First-principles data

Q: What does r²SCAN give for the W-F complex (substitutional W and off-center substitutional F on two Mo sites) in molybdenum (space group Im-3m) (108-site supercell, 3.44 Å apart, on lattice sites 2.73 Å apart, sharing no host neighbours, F beside 5 Mo) (remark: this method missed its lab check on indium's pairs in Cu and Ag; may include binding to the vacancy beside F)?
A: The binding energy of the complex (positive if association is favoured) is -0.052 eV.

Task: estimate the PBEsol on rescaled r²SCAN geometries result for the substitutional-interstitial Mo-H pair (Mo on the Ru site) in elemental ruthenium (space group P63/mmc) (96-site supercell) (remark: not checked against measurements).
Answer: binding energy E_b in the most energetically favorable arrangement identified (positive values indicate attraction) 0.044 eV